Calculations on the gallium vacancy (V$_{\mathrm{Ga}}$) in yttrium gallium oxide Y$_4$Ga$_2$O$_9$ [P2$_1$/c] (4e (0.09, 0.67, 0.39)) with r2SCAN with HSE06 band edges (remark: further charges may be stable) yield a unpaired electrons (charge +3) of 0.00, a unpaired electrons (charge +2) of 1, a unpaired electrons (charge +1) of 0.00, a unpaired electrons (charge 0) of 1, a unpaired electrons (charge -1) of 0.00 and a unpaired electrons (charge -2) of 1.
With r2SCAN with HSE06 band edges, we obtain for F on O's site in Ca2(Se2O5)(SeO3) [P-1] (site 2i at 0.25 0.07 0.96) a unpaired electrons (charge +1) of 0.00, a unpaired electrons (charge 0) of 1 and a unpaired electrons (charge -1) of 0.00.